| Crystal | System | Theory | Calculated E_g^dir [eV] |
|---|---|---|---|
| tin sulfide (SnS2) | ultrathin sheet | HSE06@PBE | 2.708 |